DFT results

vdW-DF3-opt2 predicts that rhombohedral CaHOF (space group R3m) (biaxial ε<sub>∥</sub> = +0.8%, (0001) plane) has an energy relative to the unstrained cell of 0.606 meV/atom and a mean in-plane stress, positive in tension of 0.998 GPa.
GGA-PBEsol predicts that cubic Zn<sub>3</sub>BeTe<sub>4</sub> (space group P-43m) (biaxial ε<sub>∥</sub> = -0.75%, (111) plane) has an energy relative to the unstrained cell of 1.164 meV/atom and a mean in-plane stress, positive in tension of -0.870 GPa.